First-principles data

Calculations on the (100) surface of B3Al2As5 (C2) (4.1 Å film) with PBE yield a surface formation energy of 0.99 J m⁻². Calculations on the (11-20) face of InGaNAs (P3m1) (t_film = 3.7 Å) with revPBE (remark: doubtful: it includes the strain energy of another functional's geometry) yield a surface formation energy of -0.05 J m⁻². Calculations on the (100) surface of LiFeF4 (Cmmm) (9.7 Å film) with PBEsol (remark: not the ground state; doubtful: it includes the strain energy of another functional's geometry) yield a surface formation energy of 1.49 J m⁻². Calculations on the (1 0 0) face of Sr4Bi2O (I4/mmm) (t_film = 10.1 Å) with PBE yield a surface formation energy of 0.65 J m⁻².